First-principles data

ordered Mg0.75Cd0.25As2 (space group C222, #21) by GLLB-SC -> average electron effective mass 0.17 m₀
W2SO5 (space group P4mm, #99) by GGA-PBEsol (remark: doubtful) -> average electron effective mass 0.27 m₀
Mg4Cd2TeSe5 (space group P1) by mTASK -> average electron effective mass 0.31 m₀
Ga2Br4ICl (space group Cm) by r2SCAN+D3(BJ) -> average electron effective mass 0.96 m₀
ordered Cs0.25Rb0.25Li0.5Br0.5Cl0.5 (space group Amm2, #38) by MS1 -> average electron effective mass 0.46 m₀
ordered InSiTe0.5S2.5 (space group Cm, #8) by r2SCAN+D3(BJ) -> average electron effective mass 0.21 m₀
NaK2PO4 (space group I-4, #82) by MGGAC -> average electron effective mass 0.51 m₀
LiTaSe3 (lithium tantalum selenide) (space group R3c, #161) by r²SCAN -> average electron effective mass 0.45 m₀